Calculated properties

When BaBiO2(NO3) [Cm] is calculated with r2SCAN+rVV10, the density is 5.66 g/cm^3, the E_hull (compound itself excluded from the hull) is -16 meV per atom and the crystal binding energy relative to isolated atoms is 4.52 eV per atom.